Simulation summary

(100)-oriented orthorhombic Bi1 Li1 O2 surface (Ibam) | HSE06, with the vacuum from r2SCAN+rVV10 | ionisation energy by HSE06 at the most stable face: 5.55 eV | electron affinity by HSE06: 2.35 eV